Computed values

formula  symmetry  system  method  remark  result
Al$_{3}$IrPt$_{2}$  Fmmm, No. 69  Ge substituting for Al ($\mathrm{Ge_{Al}}$) (next to 4 Al, 2 Ir and 6 Pt), site fraction 1/12  r2SCAN meta-GGA  -  a 5.680 angstrom; lattice constant b 5.681 angstrom; unit-cell parameter c 21.28 angstrom; average distance from the dopant site to its 12 nearest neighbors 2.759 angstrom; ΔV/V (per-atom volumes) 0.971 %
Ge$_{3}$In$_{2}$N$_{8}$Zn$_{3}$  Cmm2, No. 35  neutral missing Zn atom ($\mathrm{V_{Zn}}$) (2-fold site), 32-site supercell  HSE06 hybrid DFT  doubtful: the cell, or its vacuum, may be too small for this result  density of electronic states g(E) within roughly 0.4 eV on either side of the Fermi level 0.026 states/eV per atom